DFT results

AlH2(iPr-amd) adsorbed on Al-terminated Ni2Al3(10-11), iPr-amd: N,N'-diisopropylacetamidinate | rev-vdW-DF2 | zero-point energy change on adsorption (ΔZPE): 0.01 eV | net Bader charge of the adsorbate: -1.81 e | work-function difference between the surface with and without the adsorbate, one adsorbate per 1.93 nm²: -0.47 eV | top harmonic vibrational frequency of the adsorbed species: 3036 cm-1
amorphous InGaZnO_x (In/Ga/Zn molar ratio 2/1/3), Zn atom (bonded to 4 O; 3.98 Å from the defect) at an O vacancy (charge 0; the missing O was bonded to 3 In and 1 Zn; nearest metals Zn at 1.9 Å, In at 1.9 Å, In at 2.1 Å, In at 2.3 Å and Ga at 3.3 Å) | LAK on r2SCAN geometries (remark: such values missed their lab check; a learned potential made the glass) | electric quadrupole interaction constant C_Q(⁶⁷Zn): 20.8 MHz
monoclinic P21/c Hf₀.₂₅Zr₀.₇₅O₂ with 6.25% cation-site La doping and 1.56% of O sites vacant for charge compensation, relaxed lattice parameters and positions (zero stress), one Zr₂₃Hf₇La₂O₆₃ SQS, no configurational averaging | DFT (LDA) (remark: not checked against measurements) | ΔE vs. Pca2_1: -16.3 meV per formula unit
adsorbate-free As-terminated Si(001) surface with 2×1 periodicity, neutral N atom on Si's site, 2.36 nm² supercell | HSE06-D3(BJ)//r2SCAN+rVV10 (remark: r2SCAN+rVV10 missed its lab check; includes a rearrangement of the surface) | segregation energy from layer 9 to layer 2, negative if favorable: 0.16 eV | E_seg, 9th → 3rd layer, under a dimer row (negative if favorable): -0.71 eV | ΔE_seg (L9 → L4, trough site between dimer rows), <0 favourable: 0.29 eV | E_seg(9→4), site below a dimer row, negative = favourable: -0.33 eV | E_seg(9→6), negative = favourable: 0.03 eV
As vacancy carrying 2 added F near the interface of an Al₂O₃ layer on As-terminated In₀.₅Ga₀.₅As(001), 1.1 Å below the upper Al₂O₃/As-terminated In₀.₅Ga₀.₅As(001) interface (interface 1), in the In₀.₅Ga₀.₅As | TASK (remark: one site in one model; shallow levels aren't counted) | charge state with the lowest formation energy at every Fermi level in the In₀.₅Ga₀.₅As gap: 1 e
GaAs (gallium arsenide), N_{As}-Ga_{As}, charge 0, spin 1, about Cs symmetry, nucleus: As with 4 Ga at 2.44 to 2.56 Å, 3.81 Å from the atom with the most spin, mean of 2 alike | DD-PBE0 on HSE06 geometries (remark: the ground state is unsure; the isotropic part lacks core polarization) | isotropic hyperfine coupling to arsenic-75: 24.4 MHz | ⁷⁵As anisotropic hyperfine constant b (A∥ = a + 2b): 6.48 MHz
diffusion of the interstitial F along the Σ5 (210)[001] symmetric tilt grain boundary in L12 Al3Sc | DFT (r2SCAN) (remark: not checked against measurements; some host atoms leave their sites in the lowest form) | energy change on moving the defect from bulk Al₃Sc to the boundary (negative if energetically favourable): -1.06 eV
C (carbon) (Fd-3m), Lomer edge dislocation with an He interstitial, Burgers vector 1/2⟨110⟩, line along ⟨110⟩, glide plane (001), core structure: 5/7 ring, one defect per 10.1 Å of line | DFT (r2SCAN) (remark: this method missed its lab check in Si; the crystal between the cell's cores is strongly sheared) | segregation energy to the dislocation for charge state 0, sign chosen so that positive means attraction: 3.51 eV